Computed values

| compound | symmetry | system | functional | remark | result |
|---|---|---|---|---|---|
| the reaction Rh(EtCp)(chd)* + H* → Rh(chd)* + EtCpH* on Rh(100) | - | EtCpH: 1-ethylcyclopentadiene, chd: 1,3-cyclohexadiene | harmonic transition-state theory on r2SCAN+rVV10//rev-vdW-DF2 | the same calculation in rev-vdW-DF2 missed its lab check on barriers; the path may rise further; only an estimate, as no saddle converged | log10 of the forward rate constant in s⁻¹ (200 °C, per site at unit coverages) 11.4; log10 of the forward rate constant in s⁻¹ (300 °C, per site at unit coverages) 11.8; log10 of the forward rate constant in s⁻¹ (400 °C, per site at unit coverages) 12.0; log10 of the backward rate constant in s⁻¹ (300 °C, per site at unit coverages) -5.9 |
| hexagonal La2O3 | P-3m1, trigonal | native O interstitial, spin-polarized, total moment 0 μB at charge state 0 and 1 μB at charge state -1, not the lowest-energy structure but a metastable one at charge state 0 | HSE06 | a lower electronic state was found; one charge is never the lowest (negative U); one vibration describes it poorly; the host also self-traps holes; from an extrapolated curve; such barriers missed their lab check, and real ones can be far lower | Marcus capture barrier (hole capture at charge -1) 0.12 eV |
| Pca2₁ HfO2 with 6.25% Er on cation sites, compensated by vacancies on 1.56% of O sites | - | (001)-oriented film at +2% epitaxial strain, biaxial, one Hf30Er2O63 special quasirandom structure, uniform switching in which polar layers become spacers and vice versa | r2SCAN+rVV10 | not checked against measurements | energy of the reversed state relative to the start, with the dopants left in place 8.7 meV per formula unit; spontaneous polarization (half the charge switched along c) 42.2 μC/cm² |
| S-substituted tetragonal ZrO2 (P42/nmc) with S on 1.56% of the anion sites | - | supercell of Zr32O63S, σij = 0 for all components | HSE06 | the same calculation in r2SCAN+rVV10 missed its lab check; the tetragonal cell is distorted, and is tetragonal only on average; functionals disagree widely | mean static permittivity (at fixed strain) 28.6; lowest principal static permittivity (at fixed strain) 19.2; middle principal static permittivity (at fixed strain) 27.4; highest principal static permittivity (at fixed strain) 39.3 |
| reaction AlH(CH3)2* → AlH(CH3)* + CH3* on the Al/Co termination of CoAl(110) precovered by Cl at 6.6 per nm² | - | cell cross-section 0.91 nm^2 | harmonic transition-state theory on RPBE//rev-vdW-DF2 | a bond is so stretched that an adsorbate may be little more than its pieces; an adsorbed state may be short-lived; the barrier may be too high, as the path starts above the reactants' lowest state; further bonds break past the saddle | log10 of the backward rate constant in s⁻¹ (300 °C, per site at unit coverages) 6.6 |
| clean Au(111) | - | ordered monolayer of the alcohol C10H5F17O (R-OH → RO* + ½ H2, R = 1H,1H,2H,2H-perfluorodecyl), areal density 3.43 nm⁻², 1-molecule supercell | optB88-vdW on rev-vdW-DF2 geometries | not checked against measurements; without the herringbone reconstruction | reaction energy per molecule (from the uncoated surface and the gas, negative if favourable) -0.33 eV |
| cubic Y2O3 | Ia-3, cubic | N atom occupying an O lattice site, spin-polarized, total moment 1 μB at charge state +4 and 2 μB at charge state +3, not the lowest-energy structure but a metastable one at charge state +3 | HISS | it has rearranged away from the named sites; one charge is never the lowest (negative U); a lower electronic state was found; such values missed their lab check | emission width at 0 K (electron capture at charge +4) 0.50 eV |
| Pca2₁ HfO2 with 12.5% Ce on the cation sites | - | ε = +2% (biaxial), (111) film, Hf28Ce4O64 SQS supercell, uniform P reversal along the tetragonal-mediated path | LDA | the same calculation in r2SCAN+rVV10 missed its lab check; real films switch at far lower fields | intrinsic coercive field from the path's steepest slope (forward) 11.5 MV/cm; intrinsic coercive field from the path's steepest slope (backward) 10.5 MV/cm |
| an extra Mn atom in hydrogenated amorphous silicon nitride (SiN:H) with 20% H | - | charge +3, Fermi level at mid-gap, mean over cells' lowest sites | r²SCAN | not checked against measurements; the glass is a bond-switching model; the guest binds to a flaw of the glass in some cells | solution energy (against bulk Mn) 4.43 eV; solution energy (against a free Mn atom) 1.21 eV |
| ferroelectric Pca2_1 HfO2(001) film sandwiched between Ti-terminated TiN(111) electrodes under short-circuit conditions | - | 8 cation planes thick, rock-salt TiN strained to fit the film, abrupt single-domain model, polarization counted from cubic fluorite, with 1/2 O removed and 1/2 F added for each outermost cation at its top interface, polarized toward the top interface | spin-polarized r2SCAN+rVV10 on geometries relaxed without spin | the same calculation in HSE06 missed its lab check | electron barrier (interface that the polarization points away from) 1.07 eV; electron barrier (interface that the polarization points toward) 0.97 eV; hole barrier (interface that the polarization points away from) 3.88 eV; hole barrier (interface that the polarization points toward) 3.99 eV |
| HF/H3O⁺-mediated aqueous Si-O bond scission in Si(OH)3-OSi(CH3)3, modelling a silylated oxide or a low-k film | - | extra explicit H2O: 3, etchant: 1 mol/L, preassociated, mechanism: associative | ωB97M-V/C-PCM//B3LYP-D4 | this method missed its lab check | Gibbs energy of the reactant complex relative to the separated reactants (25 °C) 18.4 kJ/mol; Gibbs energy of the first transition state relative to the separated reactants (Si-F forms and 3 H transfers, 25 °C) 75.5 kJ/mol; Gibbs energy of the first intermediate relative to the separated reactants (adduct, 25 °C) 27.2 kJ/mol; Gibbs energy of the second transition state relative to the separated reactants (H transfer, 25 °C) 39.5 kJ/mol; Gibbs energy of the second intermediate relative to the separated reactants (adduct, 25 °C) 25.4 kJ/mol; Gibbs energy of the third transition state relative to the separated reactants (H transfer, 25 °C) 32.5 kJ/mol |
| H interstitial in amorphous In-Mg-O (In:Mg = 5:1) | - | 145-atom supercell, sample 4 | r²SCAN | a learned potential made the glass; not checked against measurements | mean energy over all O sites, relative to the most stable form found (charge +1) 0.58 eV; standard deviation of the energy over all O sites (charge +1) 0.30 eV |
| Ru(acac)2(CO)2* → Ru(acac)(CO)2* + acac* on Ru(0001) with 15.7 Zn nm⁻² preadsorbed | - | 1.59 nm² cell, acac: acetylacetonate | RPBE//rev-vdW-DF2 | DFT didn't follow the whole path | energy of the transition state relative to the gas-phase reactant 2.21 eV |
| an extra He atom in amorphous WSi2 | - | mean over cells, without zero-point energy | r²SCAN | not checked against measurements; a most stable site has a host atom moved to another place, and a lower one may have been missed; for H in metallic glasses such barriers are mostly above the measured ones; a learned potential made the glass | activation energy of diffusion 2.58 eV |
| Al(EtCp)(CH3)2 adsorbed on Al-terminated NiAl(100) | - | - | RPBE//rev-vdW-DF2 | the same calculation in rev-vdW-DF2 missed its lab check; an adsorbate's ring lies on the surface, and has nearly left its metal | adsorption energy (negative if bound) -1.01 eV; formation energy (against Al(s), CH4(g) and H2(g)) 8.33 eV |
| amorphous-SiO2/β-Ga2O3(001) stack | - | model's 16 O atoms bonded to two Ga and one Si in the amorphous SiO2 in a stack | PBEsol on HSE06 geometries | atoms' shifts narrowly missed their lab check; one small model of the interface; includes this model's interface dipole | mean initial-state O 1s binding-energy shift (relative to the mean line inside the β-Ga2O3) -0.10 eV; lowest initial-state O 1s binding-energy shift (relative to the mean line inside the β-Ga2O3) -0.53 eV; highest initial-state O 1s binding-energy shift (relative to the mean line inside the β-Ga2O3) 0.38 eV |